We ran HSE06 on NiLiAs [F4̄3m, cubic] and found that its energy of formation is -0.39 eV per atom. When NbBSe [R-3m] is calculated with MS-B86bl (remark: doubtful: it includes the strain energy of another functional's geometry), the energy of formation is -0.82 eV per atom.